r2SCAN+rVV10 run on cubic Cs₂PbCl₆(100)/rhombohedral Ga₂O₃(011̄2) interface finished: work of separation = 0.28 J/m², shortest distance across = 2.59 Å, interface dipole = -1.53 eV
r2SCAN+rVV10 run on R-3m Bi(0001) on R3m BaTiO3(11-20) (remark: this method failed a lab check: work of separation) finished: work of separation = 0.35 J/m²